Within r2SCAN+rVV10, Ir6 cluster adsorbed on clean GaN(10-10) (lowest-energy structure found, unreacted with the surface) (remark: this method missed its lab check; a larger cell may hold a lower, longer shape; rests on an intact structure that is metastable against reacting with the surface; the flat form isn't level) is found to have an Eb/n relative to isolated adatoms (positive = attractive) of 1.82 eV, a detachment energy of one atom to an isolated adatom of 2.89 eV, an energy per atom above the bulk-metal reference of 1.98 eV, an E_bind per atom, free-atom reference (positive = stable) of 5.60 eV, a fragmentation energy into adsorbed clusters of 4 and 2 atoms of 2.94 eV and a fragmentation energy into adsorbed clusters of 3 and 3 atoms of 2.66 eV.
Mo6 cluster on Ta(110) (lowest-energy structure found, unreacted with the surface) was studied in r2SCAN+rVV10 (remark: this method missed its lab check), where its Eb/n relative to isolated adatoms (positive = attractive) equals 0.56 eV, its detachment energy of one atom to an isolated adatom equals 0.84 eV, its energy per atom above the bulk-metal reference equals 0.58 eV, its E_bind per atom, free-atom reference (positive = stable) equals 5.40 eV, its fragmentation energy into adsorbed clusters of 4 and 2 atoms equals 0.90 eV and its fragmentation energy into adsorbed clusters of 3 and 3 atoms equals 1.12 eV.
indium cluster (n = 4) on a monolayer WSe₂ support (lowest-energy structure found, unreacted with the surface) was studied in rev-vdW-DF2 (remark: the same calculation in r2SCAN+rVV10 missed its lab check), where its Eb/n relative to isolated adatoms (positive = attractive) equals 0.68 eV, its detachment energy of one atom to an isolated adatom equals 1.40 eV, its E_bind per atom, free-atom reference (positive = stable) equals 1.62 eV and its fragmentation energy into adsorbed clusters of 2 and 2 atoms equals 1.74 eV.
Within r2SCAN+rVV10, 6-atom Ti nanocluster on adsorbate-free beta-Mo₂N(001) (lowest-energy structure found, unreacted with the surface) (remark: this method missed its lab check; rests on an intact structure that is metastable against reacting with the surface; the slab's magnetism may be an artefact) is found to have an Eb/n relative to isolated adatoms (positive = attractive) of 0.76 eV, a detachment energy of one atom to an isolated adatom of 1.18 eV, an energy per atom above the bulk-metal reference of 0.03 eV, an E_bind per atom, free-atom reference (positive = stable) of 4.85 eV, a fragmentation energy into adsorbed clusters of 4 and 2 atoms of 1.08 eV and a fragmentation energy into adsorbed clusters of 3 and 3 atoms of 1.36 eV.
Within r2SCAN+rVV10, a 3-atom W cluster on bare bixbyite In2O3(111) (energetically lowest form found, including reactive binding to the surface) (remark: this method missed its lab check; may include a change of the surface itself; it reacts with the surface, and a lower structure may well be missing) is found to have an Eb/n relative to isolated adatoms (positive = attractive) of -0.15 eV, an energy per atom above the bulk-metal reference of 1.62 eV and an E_bind per atom, free-atom reference (positive = stable) of 6.73 eV.
Within r2SCAN+rVV10, a 2-atom silver cluster supported on hydroxylated α-Al₂O₃(0001) bearing 15.3 bridging OH per square nanometre (lowest-energy structure found, unreacted with the surface) (remark: this method missed its lab check) is found to have an Eb/n relative to isolated adatoms (positive = attractive) of 0.79 eV, a detachment energy of one atom to an isolated adatom of 1.59 eV, an energy per atom above the bulk-metal reference of 1.74 eV and an E_bind per atom, free-atom reference (positive = stable) of 1.44 eV.
Ru_6 on the (101) face of α-cristobalite SiO₂, single silanol number 4.9 OH/nm² (lowest-energy structure found, unreacted with the surface) was studied in rev-vdW-DF2 (remark: the same calculation in r2SCAN+rVV10 missed its lab check; may include a change of the surface itself; rests on an intact structure that is metastable against reacting with the surface), where its Eb/n relative to isolated adatoms (positive = attractive) equals 3.32 eV, its detachment energy of one atom to an isolated adatom equals 4.68 eV, its energy per atom above the bulk-metal reference equals 2.97 eV, its E_bind per atom, free-atom reference (positive = stable) equals 4.19 eV, its fragmentation energy into adsorbed clusters of 4 and 2 atoms equals 5.65 eV and its fragmentation energy into adsorbed clusters of 3 and 3 atoms equals 6.56 eV.
a 3-atom Ta cluster on bare TiC(100) (lowest form found, unreacted with the surface) was studied in r2SCAN+rVV10 (remark: this method missed its lab check; rests on an intact structure that is metastable against reacting with the surface), where its Eb/n relative to isolated adatoms (positive = attractive) equals 0.65 eV, its detachment energy of one atom to an isolated adatom equals 1.38 eV, its energy per atom above the bulk-metal reference equals 1.96 eV and its E_bind per atom, free-atom reference (positive = stable) equals 6.35 eV.
Ni2/MoS₂ monolayer, freestanding, with 1 in 16 top S atoms vacant (lowest-energy structure found, unreacted with the surface) was studied in HSE06+D3(BJ)//r2SCAN+rVV10 (remark: the same calculation in r2SCAN+rVV10 missed its lab check; each separated part has a vacancy of its own), where its Eb/n relative to isolated adatoms (positive = attractive) equals -0.84 eV and its detachment energy of one atom to an isolated adatom equals -1.68 eV.
Within r2SCAN+rVV10, a 5-atom Pd cluster on Cu(100) (lowest form found, unreacted with the surface) (remark: this method missed its lab check; a larger cell may hold a lower, longer shape; rests on an intact structure that is metastable against reacting with the surface) is found to have an Eb/n relative to isolated adatoms (positive = attractive) of 0.27 eV, a detachment energy of one atom to an isolated adatom of 0.36 eV, an E_bind per atom, free-atom reference (positive = stable) of 4.25 eV and a fragmentation energy into adsorbed clusters of 3 and 2 atoms of 0.50 eV.
Within r2SCAN+rVV10, a cluster of 5 Cu atoms on a 1L h-BN sheet (lowest-energy structure found, unreacted with the surface) (remark: this method missed its lab check) is found to have an Eb/n relative to isolated adatoms (positive = attractive) of 1.55 eV, a detachment energy of one atom to an isolated adatom of 1.98 eV, an energy per atom above the bulk-metal reference of 2.01 eV, an E_bind per atom, free-atom reference (positive = stable) of 2.13 eV and a fragmentation energy into adsorbed clusters of 3 and 2 atoms of 2.09 eV.
Within PBEsol, a 5-atom Al cluster on Mo(110) (lowest form found, unreacted with the surface) (remark: the same calculation in r2SCAN+rVV10 missed its lab check) is found to have an Eb/n relative to isolated adatoms (positive = attractive) of 0.31 eV, a detachment energy of one atom to an isolated adatom of 0.34 eV, an energy per atom above the bulk-metal reference of -0.72 eV, an E_bind per atom, free-atom reference (positive = stable) of 4.53 eV and a fragmentation energy into adsorbed clusters of 3 and 2 atoms of 0.51 eV.
Within r2SCAN+rVV10, Pd2 cluster adsorbed on clean AlN(10-10) (lowest-energy structure found, unreacted with the surface) (remark: this method missed its lab check) is found to have an Eb/n relative to isolated adatoms (positive = attractive) of 0.19 eV, a detachment energy of one atom to an isolated adatom of 0.37 eV and an E_bind per atom, free-atom reference (positive = stable) of 3.24 eV.
Within PBEsol, W2 cluster on Rh(111) (lowest-energy structure found, unreacted with the surface) (remark: the same calculation in r2SCAN+rVV10 missed its lab check) is found to have an Eb/n relative to isolated adatoms (positive = attractive) of -0.11 eV, a detachment energy of one atom to an isolated adatom of -0.23 eV, an energy per atom above the bulk-metal reference of 1.99 eV and an E_bind per atom, free-atom reference (positive = stable) of 7.15 eV.
Within PBEsol, a 4-atom Au cluster on bare monoclinic HfO2(-111) (lowest form found, unreacted with the surface) (remark: the same calculation in r2SCAN+rVV10 missed its lab check; the flat form isn't level) is found to have an Eb/n relative to isolated adatoms (positive = attractive) of 1.32 eV, a detachment energy of one atom to an isolated adatom of 2.18 eV, an energy per atom above the bulk-metal reference of 1.16 eV, an E_bind per atom, free-atom reference (positive = stable) of 2.57 eV and a fragmentation energy into adsorbed clusters of 2 and 2 atoms of 0.66 eV.
Within rev-vdW-DF2, a 3-atom Mo cluster on monolayer 1T-PtSe2 (lowest form found, unreacted with the surface) (remark: the same calculation in r2SCAN+rVV10 missed its lab check; rests on an intact structure that is metastable against reacting with the surface; a lower structure may have been missed; the flat form isn't level) is found to have an Eb/n relative to isolated adatoms (positive = attractive) of 1.47 eV, a detachment energy of one atom to an isolated adatom of 2.56 eV, an energy per atom above the bulk-metal reference of 2.96 eV and an E_bind per atom, free-atom reference (positive = stable) of 3.80 eV.
Ti_5 on O-terminated TiN(111), O filling every site of the next N layer (lowest-energy structure found, unreacted with the surface) was studied in r2SCAN+rVV10 (remark: this method missed its lab check; rests on an intact structure that is metastable against reacting with the surface; its magnetic state differs between methods; an idealized termination), where its Eb/n relative to isolated adatoms (positive = attractive) equals -0.77 eV, its detachment energy of one atom to an isolated adatom equals -1.06 eV, its energy per atom above the bulk-metal reference equals 0.40 eV, its E_bind per atom, free-atom reference (positive = stable) equals 4.48 eV and its fragmentation energy into adsorbed clusters of 3 and 2 atoms equals -1.09 eV.
Within r2SCAN+rVV10, cobalt cluster (n = 2) on a monolayer MoSe₂ support (lowest-energy structure found, unreacted with the surface) (remark: this method missed its lab check; an atom lies within the surface; rests on an intact structure that is metastable against reacting with the surface; the flat form isn't level) is found to have an Eb/n relative to isolated adatoms (positive = attractive) of 0.33 eV, a detachment energy of one atom to an isolated adatom of 0.66 eV and an E_bind per atom, free-atom reference (positive = stable) of 2.32 eV.
Within rev-vdW-DF2, Ir_2/Cl:Si(100)-(2×1), each dimer atom singly Cl-capped (energetically lowest form found, including reactive binding to the surface) (remark: the same calculation in r2SCAN+rVV10 missed its lab check; an atom lies within the surface; may include a change of the surface itself; includes the cost of raising sunken adatoms to the surface; it reacts with the surface, and a lower structure may well be missing) is found to have an Eb/n relative to isolated adatoms (positive = attractive) of 0.41 eV.
Within RPBE, Zn4 cluster on W(110) (lowest-energy structure found, unreacted with the surface) (remark: the same calculation in r2SCAN+rVV10 missed its lab check) is found to have an Eb/n relative to isolated adatoms (positive = attractive) of 0.10 eV, a detachment energy of one atom to an isolated adatom of 0.18 eV, an energy per atom above the bulk-metal reference of -0.50 eV, an E_bind per atom, free-atom reference (positive = stable) of 1.24 eV and a fragmentation energy into adsorbed clusters of 2 and 2 atoms of 0.27 eV.
Within r2SCAN+rVV10, Mo5 cluster adsorbed on clean TaC(100) (lowest-energy structure found, unreacted with the surface) (remark: this method missed its lab check) is found to have an Eb/n relative to isolated adatoms (positive = attractive) of 1.55 eV, a detachment energy of one atom to an isolated adatom of 1.29 eV, an energy per atom above the bulk-metal reference of 1.44 eV, an E_bind per atom, free-atom reference (positive = stable) of 4.55 eV and a fragmentation energy into adsorbed clusters of 3 and 2 atoms of 2.47 eV.
Within PBEsol, Mo4 cluster on Ag(111) (lowest-energy structure found, unreacted with the surface) (remark: the same calculation in r2SCAN+rVV10 missed its lab check; rests on an intact structure that is metastable against reacting with the surface) is found to have an Eb/n relative to isolated adatoms (positive = attractive) of 2.37 eV, a detachment energy of one atom to an isolated adatom of 2.90 eV, an energy per atom above the bulk-metal reference of 2.51 eV, an E_bind per atom, free-atom reference (positive = stable) of 4.61 eV and a fragmentation energy into adsorbed clusters of 2 and 2 atoms of 1.97 eV.
a 5-atom Co cluster on bare MgO(100) (lowest form found, unreacted with the surface) was studied in r2SCAN+rVV10 (remark: this method missed its lab check), where its Eb/n relative to isolated adatoms (positive = attractive) equals 1.23 eV, its detachment energy of one atom to an isolated adatom equals 2.00 eV, its E_bind per atom, free-atom reference (positive = stable) equals 2.83 eV and its fragmentation energy into adsorbed clusters of 3 and 2 atoms equals 2.96 eV.
Ag3 cluster on Ti(0001) (lowest-energy structure found, unreacted with the surface) was studied in PBEsol (remark: the same calculation in r2SCAN+rVV10 missed its lab check; the program warned about an electronic state; the slab's magnetism may be an artefact), where its Eb/n relative to isolated adatoms (positive = attractive) equals 0.08 eV, its detachment energy of one atom to an isolated adatom equals 0.15 eV, its energy per atom above the bulk-metal reference equals -0.27 eV and its E_bind per atom, free-atom reference (positive = stable) equals 3.36 eV.